With HSE06, we obtain for RhNi3Al4 [Im-3m] an energy of formation of -0.8 eV per atom.
With PBEsol+D3(BJ), we obtain for rhombohedral Mg2SrTeO6 [R-3, #148] (remark: doubtful: it includes the strain energy of another functional's geometry) an energy of formation of -2.3 eV per atom.
With r2SCAN+D3(BJ), we obtain for LaAuO3 [R-3c] an energy of formation of -1.8 eV per atom.
Calculations on tetragonal HfGeS [P4/nmm, #129] with PET-OMAD-S (machine-learned potential) yield an energy of formation of -1.2 eV per atom.
With r2SCAN+SOC, we obtain for tetragonal CuPtMg4 [I422, #97] an energy of formation of -0.4 eV per atom.
Calculations on GaAl6N3As4 [C2/m] with PBEsol yield an energy of formation of -0.4 eV per atom.
Calculations on kesterite Cu2CdGeS4 [I-4] with PBEsol yield an energy of formation of -0.4 eV per atom.
Calculations on orthorhombic Au4Ru4MoTa3 [Imm2, #44] with r2SCAN yield an energy of formation of -0.1 eV per atom.